Calculated properties

With PET-OMAD-S (machine-learned potential), we obtain for the (010) surface of PtPdSi2 (Pmn21) (11.1 Å film) a surface energy of 1.65 J/m².
With DFT (LDA), we obtain for a (010)-oriented surface of ordered Zr$_{0.5}$Ti$_{0.5}$Si$_{2}$ (Amm2) (t$_{film}$ = 3.6 Å) (remark: doubtful: it includes the strain energy of another functional's geometry) a surface energy of 2.32 J/m².
With DFT (PBEsol), we obtain for a (100)-oriented surface of B$_{3}$NP$_{2}$ (Imm2) (t$_{film}$ = 7.5 Å) a surface energy of 1.35 J/m².
With DFT (PBEsol), we obtain for a (010)-oriented surface of Ta$_{2}$GeTe (Imm2) (t$_{film}$ = 5.4 Å) a surface energy of 1.98 J/m².
Calculations on a (10$\bar{1}$0)-oriented surface of hafnium monosilicide (P6$_{3}$/mmc) (t$_{film}$ = 12.8 Å) with MACE-MPA-0 (machine-learned potential) yield a surface energy of 1.38 J/m².
With DFT (PBEsol), we obtain for the (100) surface of ZrSnTe (P4/nmm) (10.3 Å film) (remark: doubtful: it includes the strain energy of another functional's geometry) a surface energy of 0.97 J/m².
With SevenNet-l3i5+D3(BJ) (machine-learned potential), we obtain for a (010)-oriented surface of ordered MgSe$_{0.75}$Te$_{0.25}$ (Cm) (t$_{film}$ = 4.3 Å) a surface energy of 0.51 J/m².
Calculations on the (110) surface of PtPd (I41/amd) (8.4 Å film) with PET-OMAD-S (machine-learned potential) yield a surface energy of 2.08 J/m².
With SCAN, we obtain for the (010) surface of Cd3Zn2Se4Te (Cm) (8.6 Å film) (remark: doubtful: it includes the strain energy of another functional's geometry) a surface energy of 0.34 J/m².
With PET-MAD-S 1.6+D3(BJ) (machine-learned potential), we obtain for a (010)-oriented surface of orthorhombic calcium dihydride (t$_{film}$ = 3.5 Å) a surface energy of 0.78 J/m².
Calculations on a (111)-oriented surface of fluorite-type cobalt disilicide (t$_{film}$ = 6.1 Å) with PET-OMat-S (machine-learned potential) yield a surface energy of 1.28 J/m².
Calculations on a (11$\bar{2}$0)-oriented surface of PbSi$_{5}$ (P3m1) (t$_{film}$ = 6.0 Å) with DFT (PBEsol) yield a surface energy of 0.93 J/m².
With DFT (PBEsol), we obtain for a (100)-oriented surface of GeSc$_{2}$Te$_{4}$ (I$\bar{4}$m2) (t$_{film}$ = 5.9 Å) (remark: doubtful: it includes the strain energy of another functional's geometry) a surface energy of 0.26 J/m².
With SevenNet-0 (machine-learned potential), we obtain for a (001)-oriented surface of MnP-type palladium monosilicide (t$_{film}$ = 12.2 Å) a surface energy of 1.13 J/m².
With DFT (PBE), we obtain for a (110)-oriented surface of titanium mononitride (t$_{film}$ = 6.0 Å) a surface energy of 2.70 J/m².
With PET-MAD-S 1.6+D3(BJ) (machine-learned potential), we obtain for a (11$\bar{2}$0)-oriented surface of wurtzite mercuric selenide (t$_{film}$ = 8.9 Å) a surface energy of 0.29 J/m².
With DFT (PBE), we obtain for a (100)-oriented surface of η2-AlCu (t$_{film}$ = 4.0 Å) a surface energy of 1.30 J/m².
Calculations on a (10$\bar{1}$0)-oriented surface of VMoN$_{2}$ (P$\bar{3}$m1) (t$_{film}$ = 7.2 Å) with DFT (r2SCAN) yield a surface energy of 2.34 J/m².
Calculations on a (001)-oriented surface of alpha-PbO2-type stannic oxide (t$_{film}$ = 5.3 Å) with SevenNet-0 (machine-learned potential) yield a surface energy of 1.21 J/m².
With DFT (PBE), we obtain for a (11$\bar{2}$0)-oriented surface of Ti$_{2}$CN (R$\bar{3}$m) (t$_{film}$ = 7.5 Å) (remark: doubtful: it includes the strain energy of another functional's geometry) a surface energy of 3.18 J/m².
With DFT (PBEsol), we obtain for a (10$\bar{1}$0)-oriented surface of NiZnSn$_{2}$ (P$\bar{3}$m1) (t$_{film}$ = 7.2 Å) a surface energy of 1.00 J/m².
With PET-MAD-S 1.6+D3(BJ) (machine-learned potential), we obtain for the (001) surface of HfZrO4 (P21) (10.5 Å film) a surface energy of 3.07 J/m².
With PBE+D3(BJ), we obtain for a (11$\bar{2}$0)-oriented surface of Li$_{4}$CdP$_{2}$ (R$\bar{3}$m) (t$_{film}$ = 10.9 Å) (remark: doubtful: it includes the strain energy of another functional's geometry) a surface energy of 0.72 J/m².
With WC, we obtain for a (110)-oriented surface of In$_{2}$NP (Pmc2$_{1}$) (t$_{film}$ = 16.6 Å) (remark: doubtful: it includes the strain energy of another functional's geometry) a surface energy of 0.72 J/m².
Calculations on a (11$\bar{2}$0)-oriented surface of InBPSb (P3m1) (t$_{film}$ = 7.9 Å) with DFT (PBE) yield a surface energy of 0.38 J/m².
With DFT (r2SCAN), we obtain for a (11$\bar{2}$0)-oriented surface of Be$_{2}$BiI (P3m1) (t$_{film}$ = 6.2 Å) (remark: doubtful: it includes the strain energy of another functional's geometry) a surface energy of -0.07 J/m².
With WC, we obtain for a (100)-oriented surface of Mg$_{2}$SnSiN$_{4}$ (I$\bar{4}$) (t$_{film}$ = 11.8 Å) (remark: doubtful: it includes the strain energy of another functional's geometry) a surface energy of 2.95 J/m².
Calculations on a (0001)-oriented surface of Cu$_{2}$HfP$_{2}$ (P$\bar{3}$m1) (t$_{film}$ = 12.1 Å) with DFT (r2SCAN) (remark: doubtful: it includes the strain energy of another functional's geometry) yield a surface energy of 0.71 J/m².
Calculations on a (11$\bar{2}$0)-oriented surface of AlBN$_{2}$ (P3m1) (t$_{film}$ = 5.7 Å) with PBEsol+D3(BJ) (remark: doubtful: it includes the strain energy of another functional's geometry) yield a surface energy of 1.24 J/m².
With DFT (PBEsol), we obtain for a (11$\bar{2}$0)-oriented surface of MgZnSSe (P3m1) (t$_{film}$ = 4.0 Å) a surface energy of 0.40 J/m².
With PET-MAD-S 1.6 (machine-learned potential), we obtain for a (11$\bar{2}$0)-oriented surface of AlBSb$_{2}$ (R3m) (t$_{film}$ = 8.0 Å) a surface energy of 0.60 J/m².
With PET-MAD-S 1.6 (machine-learned potential), we obtain for the (100) surface of IrPdGe (P4/nmm) (3.9 Å film) a surface energy of 1.59 J/m².